At the r²SCAN level, BaHo2O4 [Pnma] shows an electron effective mass along [010] of 0.37 m₀, an electron effective mass along the c axis of 0.88 m₀ and an electron effective mass along the a axis of 1.1 m₀.